DFT results

| Compound | Space group | System | Functional | Remark | Result |
|---|---|---|---|---|---|
| interstitial H near the interface of pseudomorphic Ge on Si(001) | - | 0.0 Å into the Si from interface 1, bonded to 1 Ge + 1 Si at charge +1, bonded to 1 Si at charge -1 | HISS | one site in one model; the same calculation in HSE06 missed its lab check | effective correlation energy U (charge 0) -0.45 eV |
| pristine (1-102) face of the α polymorph of Al₂O₃ | - | ordered monolayer of the sulfonic acid C8H18O3S (R-SO3H → RSO3* + H*, R = octyl, H* on a surface anion), 2.74 molecules per nm², 2 per cell | BEEF-vdW on rev-vdW-DF2 geometries | this kind of calculation missed its lab check; such changes were mostly too negative | change in work function on coating (the step in the vacuum level, with no band bending) -0.19 eV |
| F grain-boundary diffusion in fcc Rh along the Σ5 (210)[001] symmetric tilt boundary | - | - | r2SCAN meta-GGA | this method missed its lab check | activation energy including any defect formation (along [001]) 0.77 eV; activation energy including any defect formation (along [1-20]) 1.13 eV; activation energy in the easiest direction minus the bulk's -1.69 eV; activation energy in the easiest direction minus the bulk's, plus the segregation energy -3.06 eV |
| clean SrO-terminated tetragonal SrTiO₃(001) surface after substitution of 2.5 O nm⁻² by 2 Br each | - | reaction O(surface) + Br2(g) → 2 Br(surface) + 1/2 O2(g), 1.21 nm² cell | rev-vdW-DF2//r²SCAN+rVV10 | not checked against measurements; a rebuilt layer, which a real surface needn't reach | mean reaction energy (from zero up to this coverage) -1.44 eV |
| wurtzite BeO | P6₃mc | missing O atom (VO), charge +2, atom: Be with 3 O at 1.54 to 1.55 Å, 2.1 Å from the defect | r²SCAN ΔSCF | such values missed their lab check, which had only other elements; functionals differ on Be's initial-state shifts | initial-state part of the Be 1s shift (relative to the perfect crystal) 1.57 eV; final-state (screening) part of the Be 1s shift (relative to the perfect crystal) 0.24 eV |
| Si–O bond cleavage in SiF₃-OSiF₃ (a cluster model of SiO₂) by HF₂⁻ in aqueous solution | - | 3 further explicit waters, etchant at 1 mol/L, associative path | ωB97M-V/SMD//B3LYP-D4 | this method missed its lab check; no saddle was found, so a constrained structure stands in for it | Gibbs energy of the first transition state relative to the separated reactants (Si-F forms, 25 °C) 21.1 kJ/mol |
| alpha-quartz SiO₂ | P3₂21 | S–Sn defect pair (SO–SnSi), charge +3, spin 1/2, about C1 symmetry, nucleus: O with 2 Si at 1.59 to 1.63 Å, 3.91 Å from the atom with the most spin | PBEsol on HSE06 geometries | - | isotropic ¹⁷O hyperfine coupling a -1.91 MHz; axial ¹⁷O hyperfine coupling b (A∥ = a + 2b) -1.06 MHz; quadrupole coupling eQVzz/h of ¹⁷O -5.17 MHz; net spin on the atom (in its Voronoi cell) 0.006 electrons |
| rearranged form of bare β-Si3N4(0001) | - | one impact of a neutral 25 eV H atom, incident along the normal, aimed at a point 0.1 Å from the highest Si atom, on a line that passes 0.10 Å from Si 0.6 Å below the top and 1.66 Å from N at the top, slab at 0 K, at the moment of the greatest force on the projectile | r2SCAN meta-GGA | not checked against measurements; the pseudopotentials make the closest collision's repulsion too low; one trajectory, not a mean | potential energy (relative to the slab at rest and the projectile far away) 23.92 eV |